First-principles data

Al$_5$BP$_6$ (space group P31m, #157); LDA; energy of mixing from BP and AlP in the P63mc structure 77.65 meV/atom